DFT results

Calculations on a neutral hydrogen interstitial defect ($\mathrm{H_{i}}$) in WNb$_{2}$ in No. 164 (biaxially strained by +1% in the (0001) plane ({111} in cubic notation), cell of 27 atoms) with r2SCAN yield a density of states within about 0.4 eV of the Fermi level of 0.824 states/eV per atom.